Simulation summary

When YPd3Ge2 in P63/mmc is calculated with r²SCAN, the Y 4d partial density of states at the Fermi level per eV per Y atom is 0.60, the Pd 4d partial density of states at the Fermi level per eV per Pd atom is 0.26, the Ge 4s partial density of states at the Fermi level per eV per Ge atom is 0.044 and the Ge 4p partial density of states at the Fermi level per eV per Ge atom is 0.42.

When orthorhombic Ca-Y-Pt-Zn compound CaYPtZn in Amm2 is calculated with r²SCAN, the (ρλ)_max (worst transport axis) is 20.2 ×10⁻¹⁶ Ω m².

We ran r²SCAN on tetragonal Sr-Ca-La compound SrCa4La in P4/mmm and found that its DOS(EF) is 0.92 per eV per atom.

When orthorhombic Hf-Ru-Al compound HfRu2Al10 in Cmcm is calculated with r²SCAN, the imaginary dielectric function ε2 (interband only) at 3 eV is 20 and the imaginary dielectric function ε2 (interband only) at 5 eV is 14.